DFT results

1. ordered Sn0.125Si0.875 [R3m]: MS0 calculated E_g 0.40 eV
2. In4NPAs2 [P3m1], under biaxial strain of -1.5% in the (10-10) plane: DFT-r2SCAN calculated E_g 0.00 eV
3. MgIn2Se3S [P1]: DFT-r2SCAN calculated E_g 1.97 eV
4. MgZn3Se3Te [R3m]: GW (G0W0 from r2SCAN) calculated E_g 2.02 eV
5. ScAuGe [F-43m]: evGW0@r2SCAN calculated E_g 0.41 eV
6. GaAl2P2As [P3m1]: PBE0-1/3 calculated E_g 3.28 eV
7. Ru4Ni3PdP4 [P-43m]: BEEF-vdW calculated E_g 0.00 eV
8. BaCuAg [Amm2]: rVV10 calculated E_g 0.00 eV
9. Sr2CdS3 [Immm]: evGW0@r2SCAN calculated E_g 3.48 eV
10. ordered HfSe1.75S0.25 [Cm]: DFT-HSE06 calculated E_g 1.18 eV
11. SnGe4C7 [P3m1]: HISS calculated E_g 0.00 eV
12. MnIr2 [Cmmm]: DFT-HSE06 calculated E_g 0.00 eV